DFT results

1. RbKTl₂In₄Te₄ (space group C2/m), on the lattice of RbKTl2Au4Te4: GGA-PBEsol mean distance to the nearest neighbour 2.996 Å, mean distance from the In site to its 3 nearest neighbours 3.019 Å
2. ordered CdS₀.₄Se₀.₆ (space group R3m), +1% biaxial strain in the (0001) plane, other dimensions held: HSE mean distance to the nearest neighbour 2.614 Å, shortest distance from Cd to its first shell of neighbours 2.561 Å, longest distance from Cd to its first shell of neighbours 2.674 Å
3. Au₂ZnGeTe₄ (space group I-4), on the lattice of Ag2ZnGeTe4: r²SCAN mean distance to the nearest neighbour 2.689 Å, mean distance from the Au site to its 4 nearest neighbours 2.748 Å
4. HfPtAl (space group P6₃/mmc), on the lattice of TiPtAl: r²SCAN mean distance to the nearest neighbour 2.603 Å, mean distance from the Hf site to its 14 nearest neighbours 2.862 Å
5. In5PAs2Sb2 (space group C2/m), +2.25% shear strain between [001] and [010]: r²SCAN mean distance to the nearest neighbour 2.814 Å, shortest distance from Sb to its first shell of neighbours 2.955 Å, longest distance from Sb to its first shell of neighbours 3.152 Å
6. Au₂ZnSnS₄ (space group I-42m), on the lattice of Ag2ZnSnS4: r²SCAN mean distance to the nearest neighbour 2.418 Å, mean distance from the Au site to its 4 nearest neighbours 2.525 Å
7. Y₂ZnIn (space group P4/mmm), +2.4% uniaxial strain along [001], other dimensions held: r²SCAN mean distance to the nearest neighbour 3.157 Å, shortest distance from Y to its first shell of neighbours 3.116 Å, longest distance from Y to its first shell of neighbours 4.071 Å
8. RbPBr6 (space group C2/m), on the lattice of RbPCl6: GGA-PBEsol mean distance to the nearest neighbour 2.473 Å, mean distance from the Br site to its first shell of neighbours 2.333 Å
9. PbS (space group R-3m), on the lattice of HgS: rVV10 mean distance to the nearest neighbour 2.938 Å, mean distance from the Pb site to its 2 nearest neighbours 2.938 Å
10. SrAgP (space group P-6m2), on the lattice of SrPdP: r²SCAN mean distance to the nearest neighbour 2.681 Å, mean distance from the Ag site to its 3 nearest neighbours 2.387 Å
11. Pt (space group Fm-3m), +3% uniaxial strain along [001], other dimensions held: r²SCAN mean distance to the nearest neighbour 2.786 Å, shortest distance from Pt to its first shell of neighbours 2.786 Å, longest distance from Pt to its first shell of neighbours 2.828 Å
12. ReSeTe (space group P3m1), on the lattice of CrSeTe: rVV10 mean distance to the nearest neighbour 2.620 Å, mean distance from the Re site to its 6 nearest neighbours 2.655 Å
13. MgY₂HfO₆ (space group R-3), on the lattice of MgLa2HfO6: HSE mean distance to the nearest neighbour 2.137 Å, mean distance from the Y site to its 3 nearest neighbours 2.246 Å
14. SnSi7 (space group Amm2), +2.25% uniaxial strain along [001], other dimensions held: r²SCAN mean distance to the nearest neighbour 2.398 Å, shortest distance from Si to its first shell of neighbours 2.348 Å, longest distance from Si to its first shell of neighbours 2.553 Å
15. Sn₂PbGeSe₂Te₂ (space group Pm), +1.6% biaxial strain in the (001) plane, other dimensions held: r2SCAN+rVV10 mean distance to the nearest neighbour 2.765 Å, shortest distance from Te to its first shell of neighbours 2.721 Å, longest distance from Te to its first shell of neighbours 3.712 Å
16. SrVF₆ (space group R-3m), +2% biaxial strain in the (11-20) plane, other dimensions held: HSE mean distance to the nearest neighbour 1.943 Å, shortest distance from F to its first shell of neighbours 1.807 Å, longest distance from F to its first shell of neighbours 1.855 Å
17. BiAlTe₃ (space group P2₁/m), on the lattice of BiSbTe3: GGA-PBEsol mean distance to the nearest neighbour 2.913 Å, mean distance from the Al site to its 6 nearest neighbours 2.890 Å
18. NiPt₃ (space group Pm-3m), on the lattice of TaPt3: r²SCAN mean distance to the nearest neighbour 2.808 Å, mean distance from the Ni site to its 12 nearest neighbours 2.808 Å
19. RbRaF₆ (space group Pm-3), +2% uniaxial strain along [001], other dimensions held: r²SCAN mean distance to the nearest neighbour 2.259 Å, shortest distance from Ra to its first shell of neighbours 2.794 Å, longest distance from Ra to its first shell of neighbours 2.828 Å
20. SnCdS₂ (space group C2), on the lattice of SnHgS2: GGA-PBEsol mean distance to the nearest neighbour 2.577 Å, mean distance from the Cd site to its 4 nearest neighbours 2.567 Å
21. CuInSn (space group P2/m): GGA-PBEsol mean distance to the nearest neighbour 2.783 Å, lattice constant a 6.450 Å, lattice constant b 3.012 Å, lattice constant c 6.505 Å, mean distance from the Cu site to its 11 nearest neighbours 2.852 Å
22. ordered Ga₀.₅Al₀.₅P (space group P3m1), +1.2% shear strain between [1-100] and [0001]: r²SCAN mean distance to the nearest neighbour 2.360 Å, shortest distance from P to its first shell of neighbours 2.357 Å, longest distance from P to its first shell of neighbours 2.377 Å
23. SrSn₂Br₅Cl (space group Cm), on the lattice of SrPb2Br5Cl: r²SCAN mean distance to the nearest neighbour 2.909 Å, mean distance from the Sn site to its 7 nearest neighbours 3.119 Å
24. LaTaO₄ (space group Cmc2₁), +3% biaxial strain in the (100) plane, other dimensions held: HSE mean distance to the nearest neighbour 2.037 Å, shortest distance from La to its first shell of neighbours 2.410 Å, longest distance from La to its first shell of neighbours 3.204 Å
25. Zr₃TiP₂Te₄ (space group Pm), on the lattice of Zr3TiP2Se4: r2SCAN+D3(BJ) mean distance to the nearest neighbour 2.627 Å, mean distance from the Te site to its 3 nearest neighbours 2.816 Å
26. Hf₃NbC₄ (space group Pm-3m), on the lattice of Hf3ZrC4: r²SCAN mean distance to the nearest neighbour 2.329 Å, mean distance from the Nb site to its 6 nearest neighbours 2.329 Å
27. RbZnP (space group P4/nmm), on the lattice of KZnP: r²SCAN mean distance to the nearest neighbour 2.752 Å, mean distance from the Rb site to its 13 nearest neighbours 3.475 Å
28. HgBeZn2S2Se2 (space group P2), +1.5% shear strain between [001] and [010]: HSE mean distance to the nearest neighbour 2.286 Å, shortest distance from Hg to its first shell of neighbours 2.533 Å, longest distance from Hg to its first shell of neighbours 2.605 Å
29. CdTiN2 (space group R-3m), on the lattice of CdHfN2: r²SCAN mean distance to the nearest neighbour 2.260 Å, mean distance from the Ti site to its 6 nearest neighbours 2.177 Å
30. Hg₂AlBiO₆ (space group R3), on the lattice of Cd2AlBiO6: r²SCAN mean distance to the nearest neighbour 1.989 Å, mean distance from the Hg site to its 6 nearest neighbours 2.394 Å
31. Nb₃W (space group Pm-3n), +2.25% shear strain between [001] and [110]: r²SCAN mean distance to the nearest neighbour 2.679 Å, shortest distance from Nb to its first shell of neighbours 2.609 Å, longest distance from Nb to its first shell of neighbours 3.221 Å
32. NaCuHgGeSSe₃ (space group P1), on the lattice of NaCuHgSnSSe3: r²SCAN mean distance to the nearest neighbour 2.446 Å, mean distance from the Ge site to its 4 nearest neighbours 2.385 Å